{"formula": "(110)-oriented tetragonal Zr2MoAu surface", "sg": "No. 123", "case": "7.2 Å film", "xc": "HSE03+SOC", "calculated bandgap energy [eV]": 0.00}
{"formula": "(010)-oriented monoclinic MgCuInTe3 surface", "sg": "No. 8", "case": "6.6 Å film", "xc": "LDA", "calculated bandgap energy [eV]": 0.88}
{"formula": "monoclinic Pt3Cu2", "sg": "No. 12", "xc": "HSE", "calculated bandgap energy [eV]": 0.00}
{"formula": "(110)-oriented tetragonal Au2AgZn surface", "sg": "No. 123", "case": "4.2 Å film", "xc": "HSE", "calculated bandgap energy [eV]": 0.00}
{"formula": "orthorhombic Sc4Cu5Ag", "sg": "No. 38", "xc": "HSE", "calculated bandgap energy [eV]": 0.00}
{"formula": "orthorhombic FeBiO4", "sg": "No. 65", "xc": "GGA-PBEsol", "calculated bandgap energy [eV]": 0.00}
{"formula": "(010)-oriented monoclinic Ga2Al2NP3 surface", "sg": "No. 8", "case": "9.1 Å film", "xc": "WC", "calculated bandgap energy [eV]": 1.02}
{"formula": "monoclinic CaYS2", "sg": "No. 12", "xc": "WC", "calculated bandgap energy [eV]": 0.00}
{"formula": "CrSCl", "sg": "Pmmn", "xc": "r²SCAN", "calculated bandgap energy [eV]": 0.93}
{"formula": "(11-20)-oriented rhombohedral K4BeP2 surface", "sg": "No. 166", "case": "13.8 Å film", "xc": "HSE", "calculated bandgap energy [eV]": 1.05}
{"formula": "monoclinic HfSn3S5Se3", "sg": "No. 6", "case": "2D slab, 2 layers", "xc": "r2SCAN+D3(BJ)", "calculated bandgap energy [eV]": 0.63}
{"formula": "RhAuCuZn", "sg": "F-43m", "case": "(110) surface, 10.6 Å film", "xc": "HSE12s", "calculated bandgap energy [eV]": 0.00}
{"formula": "MgLa2HfO6", "sg": "R-3", "case": "(11-20) surface, 5.7 Å film", "xc": "HISS", "calculated bandgap energy [eV]": 5.52}
{"formula": "orthorhombic Ba2Sr2PBr5", "sg": "No. 71", "xc": "HSE", "calculated bandgap energy [eV]": 2.71}
{"formula": "(0001)-oriented rhombohedral Ce3Rh2 surface", "sg": "No. 148", "case": "10.6 Å film", "xc": "r²SCAN", "calculated bandgap energy [eV]": 0.00}
{"formula": "tetragonal Hf4NiSn", "sg": "No. 124", "xc": "HSE", "calculated bandgap energy [eV]": 0.00}
{"formula": "tetragonal FeZn3", "sg": "No. 139", "xc": "GAM", "calculated bandgap energy [eV]": 0.00}
{"formula": "YSc8", "sg": "I4/mmm", "xc": "HSE", "calculated bandgap energy [eV]": 0.00}
{"formula": "BaAg3In", "sg": "I4mm", "case": "(100) surface, 7.5 Å film", "xc": "GGA-PBEsol", "calculated bandgap energy [eV]": 0.00}
{"formula": "orthorhombic Sc2BiS", "sg": "No. 59", "xc": "GGA-PBEsol", "calculated bandgap energy [eV]": 0.00}
{"formula": "(001)-oriented tetragonal YSc2N3 surface", "sg": "No. 129", "case": "13.8 Å film", "xc": "HSE", "calculated bandgap energy [eV]": 1.06}
{"formula": "(110)-oriented tetragonal Ru2CoNi2Al5 surface", "sg": "No. 99", "case": "6.2 Å film", "xc": "HSE", "calculated bandgap energy [eV]": 0.00}
{"formula": "Li6TaBiO8", "sg": "Fmm2", "xc": "AM05", "calculated bandgap energy [eV]": 2.34}
{"formula": "TaMo2C", "case": "(11-20) film, about 8 Å thick (on the ordered crystal's own axes), with Cr for the outermost Mo", "xc": "r²SCAN", "calculated bandgap energy [eV]": 0.00}
{"formula": "orthorhombic SiN (silicon mononitride)", "sg": "No. 58", "xc": "HSE", "calculated bandgap energy [eV]": 2.66}
{"formula": "(100)-oriented tetragonal Li2BaGeO4 surface", "sg": "No. 121", "case": "5.4 Å film", "xc": "GW (G₀W₀@r2SCAN)", "calculated bandgap energy [eV]": 5.53}
{"formula": "ZnAc2O4", "sg": "I4/mmm", "xc": "HSE", "calculated bandgap energy [eV]": 2.40}
{"formula": "GaAlGe", "case": "(110)-oriented slab, about 11 Å thick (on the ordered crystal's own axes)", "xc": "HSE", "calculated bandgap energy [eV]": 0.00}
{"formula": "(11-20)-oriented trigonal Cd2ZnS2Te surface", "sg": "No. 156", "case": "8.3 Å film", "xc": "HSE", "calculated bandgap energy [eV]": 2.18}
{"formula": "(10-11)-oriented trigonal PtAg2 surface", "sg": "No. 164", "case": "4.6 Å film", "xc": "r²SCAN", "calculated bandgap energy [eV]": 0.00}
{"formula": "(100)-oriented tetragonal ScIn2AlN4 surface", "sg": "No. 82", "case": "12.0 Å film", "xc": "GGA-PBEsol", "calculated bandgap energy [eV]": 0.21}
{"formula": "(110)-oriented monoclinic LiBaGaP2 surface", "sg": "No. 12", "case": "7.6 Å film", "xc": "HSE", "calculated bandgap energy [eV]": 1.60}